Computed values

| compound | symmetry | system | method | maximum directional lattice thermal conductivity at 300 K from the Boltzmann transport equation with r2SCAN [W/(m·K)] | κ_L (avg., isotopically pure, 300 K, r2SCAN-BTE) [W/(m·K)] | four-phonon scattering rate of heat-carrying phonons normalized to their total rate at 300 K (Boltzmann equation, r2SCAN functional) [%] | thermal-conductivity-weighted median phonon mean free path at 300 K from r2SCAN BTE calculations [nm] | phononic thermal conductivity κ_ph parallel to the crystallographic a axis at 300 K from the BTE at the r2SCAN level [W/(m·K)] | κ_L along b at 300 K (r2SCAN, phonon BTE) [W/(m·K)] |
|---|---|---|---|---|---|---|---|---|---|
| La2 Li1 O6 V1 | C2 | temperature: 300 | DFT (r2SCAN) | 6.05 | 4.82 | 7.0 | 8.6 | 2.47 | 5.92 |